First-principles data

Compound	Method	Remark	Tungsten-oxygen distance in the activated complex (bond being broken) [angstrom]	q_Bader(ads) at the TS [e]	Change in forward activation energy on including zero-point energy [eV]
dissociation of adsorbed WO₂Cl₂ into adsorbed WOCl₂ and O on W(110)	rev-vdW-DF2	the saddle has no imaginary mode on a rigid slab; it probably has a faster way to split; further bonds break past the saddle	3.09	-1.90	-0.02